First-principles data

## cubic Se₄TaTl₃ (I4̄3m)
r2SCAN+rVV10 results
maximum phonon frequency: 284 cm-1
ωLO,max at Γ: 284 cm-1
mean phonon frequency: 97 cm-1
Debye temperature θD from the average phonon frequency: 186 K
widest phononic band gap: 138 cm-1
ZPVE: 18.1 meV atom⁻¹

## α-quartz-type AsGaO₄
r²SCAN results
maximum phonon frequency: 963 cm-1
ωLO,max at Γ: 963 cm-1
mean phonon frequency: 420 cm-1
Debye temperature θD from the average phonon frequency: 805 K
widest phononic band gap: 267 cm-1
ZPVE: 78.1 meV atom⁻¹

## fluorite-type PtSn₂
r²SCAN results
maximum phonon frequency: 181 cm-1
mean phonon frequency: 111 cm-1
Debye temperature θD from the average phonon frequency: 213 K
widest phononic band gap: 0 cm-1
ZPVE: 20.6 meV atom⁻¹
specific heat at constant volume at 298 K: 0.168 J/(g K)

## rhombohedral Cr₃Cu₂MnSe₈ (R3̄m)
r²SCAN results
maximum phonon frequency: 286 cm-1
mean phonon frequency: 171 cm-1
Debye temperature θD from the average phonon frequency: 327 K
widest phononic band gap: 0 cm-1
ZPVE: 31.7 meV atom⁻¹
specific heat at constant volume at 298 K: 0.338 J/(g K)

## cubic IrMnSiTi (F4̄3m)
r²SCAN results
maximum phonon frequency: 437 cm-1
ωLO,max at Γ: 404 cm-1
mean phonon frequency: 251 cm-1
Debye temperature θD from the average phonon frequency: 482 K
widest phononic band gap: 65 cm-1
ZPVE: 46.7 meV atom⁻¹

## rhombohedral CaO₆PtSr₃ (R3̄c)
r²SCAN results
maximum phonon frequency: 612 cm-1
ωLO,max at Γ: 612 cm-1
mean phonon frequency: 294 cm-1
Debye temperature θD from the average phonon frequency: 565 K
widest phononic band gap: 15 cm-1
ZPVE: 54.8 meV atom⁻¹

## Li3Sr2C6O6N6F (P63/m)
r²SCAN results
maximum phonon frequency: 1601 cm-1
ωLO,max at Γ: 1593 cm-1
mean phonon frequency: 619 cm-1
Debye temperature θD from the average phonon frequency: 1187 K
widest phononic band gap: 178 cm-1
ZPVE: 115.0 meV atom⁻¹

## Bi6NbO12 (R-3)
r²SCAN results
remark: has imaginary modes; may be too low, without LO-TO splitting
maximum phonon frequency: 743 cm-1

## monoclinic Ag₄Ni₃O₁₀Sb₂ (C2/m)
r2SCAN+U results
maximum phonon frequency: 696 cm-1
ωLO,max at Γ: 684 cm-1
mean phonon frequency: 331 cm-1
Debye temperature θD from the average phonon frequency: 635 K
widest phononic band gap: 0 cm-1
ZPVE: 61.6 meV atom⁻¹

## monoclinic CoMnO₆Se (C2/c)
r2SCAN+U results
remark: may be too low, without LO-TO splitting
maximum phonon frequency: 728 cm-1

## CrSnO4 (P21/c)
r2SCAN+U results
remark: may be too low, without LO-TO splitting
maximum phonon frequency: 774 cm-1

## monoclinic HfO₇Si₂V (C2)
r2SCAN+U results
maximum phonon frequency: 1246 cm-1
ωLO,max at Γ: 1246 cm-1
mean phonon frequency: 466 cm-1
Debye temperature θD from the average phonon frequency: 895 K
widest phononic band gap: 136 cm-1
ZPVE: 86.7 meV atom⁻¹

## monoclinic Bi₃InSe₈Sn₂ (C2/m)
r2SCAN+rVV10 results
maximum phonon frequency: 198 cm-1
ωLO,max at Γ: 198 cm-1
mean phonon frequency: 105 cm-1
Debye temperature θD from the average phonon frequency: 202 K
widest phononic band gap: 0 cm-1
ZPVE: 19.6 meV atom⁻¹

## Gd8Sn3O8 (C2/m)
r²SCAN results
remark: has imaginary modes; may be too low, without LO-TO splitting
maximum phonon frequency: 567 cm-1

## rhombohedral O₆RhY₃ (R3̄)
r²SCAN results
maximum phonon frequency: 644 cm-1
ωLO,max at Γ: 644 cm-1
mean phonon frequency: 335 cm-1
Debye temperature θD from the average phonon frequency: 643 K
widest phononic band gap: 16 cm-1
ZPVE: 62.3 meV atom⁻¹

## orthorhombic AuNa₂O₂Rb (Pnnm)
r²SCAN results
maximum phonon frequency: 624 cm-1
ωLO,max at Γ: 624 cm-1
mean phonon frequency: 212 cm-1
Debye temperature θD from the average phonon frequency: 406 K
widest phononic band gap: 158 cm-1
ZPVE: 39.4 meV atom⁻¹

## Cu3TaTe2S2 (Cmm2)
r²SCAN results
maximum phonon frequency: 413 cm-1
ωLO,max at Γ: 413 cm-1
mean phonon frequency: 166 cm-1
Debye temperature θD from the average phonon frequency: 318 K
widest phononic band gap: 142 cm-1
ZPVE: 30.8 meV atom⁻¹

## orthorhombic C₈H₄CuN₂O₄ (Pnma)
r2SCAN+rVV10 results
maximum phonon frequency: 3273 cm-1
mean phonon frequency: 912 cm-1
Debye temperature θD from the average phonon frequency: 1749 K
widest phononic band gap: 1381 cm-1
ZPVE: 169.6 meV atom⁻¹
specific heat at constant volume at 298 K: 0.839 J/(g K)

## Gd2MoO6 (C2/c)
r²SCAN results
maximum phonon frequency: 879 cm-1
ωLO,max at Γ: 874 cm-1
mean phonon frequency: 346 cm-1
Debye temperature θD from the average phonon frequency: 664 K
widest phononic band gap: 97 cm-1
ZPVE: 64.4 meV atom⁻¹

## trigonal GaHKP (P3m1)
r²SCAN results
maximum phonon frequency: 1700 cm-1
ωLO,max at Γ: 1699 cm-1
mean phonon frequency: 399 cm-1
Debye temperature θD from the average phonon frequency: 765 K
widest phononic band gap: 777 cm-1
ZPVE: 74.1 meV atom⁻¹

## orthorhombic Ba₂GeN₂ (Cmce)
r²SCAN results
remark: may be too low, without LO-TO splitting
maximum phonon frequency: 640 cm-1

## monoclinic CoCu₂O₅Si (C2/m)
r2SCAN+U results
maximum phonon frequency: 1011 cm-1
ωLO,max at Γ: 989 cm-1
mean phonon frequency: 397 cm-1
Debye temperature θD from the average phonon frequency: 762 K
widest phononic band gap: 213 cm-1
ZPVE: 73.9 meV atom⁻¹

## trigonal Cu₂GeS₄Sr (P3₂21)
r²SCAN results
maximum phonon frequency: 413 cm-1
ωLO,max at Γ: 413 cm-1
mean phonon frequency: 194 cm-1
Debye temperature θD from the average phonon frequency: 371 K
widest phononic band gap: 38 cm-1
ZPVE: 36.0 meV atom⁻¹

## orthorhombic Al₂LuNi (Cmcm)
r²SCAN results
maximum phonon frequency: 375 cm-1
mean phonon frequency: 210 cm-1
Debye temperature θD from the average phonon frequency: 403 K
widest phononic band gap: 34 cm-1
ZPVE: 39.1 meV atom⁻¹
specific heat at constant volume at 298 K: 0.315 J/(g K)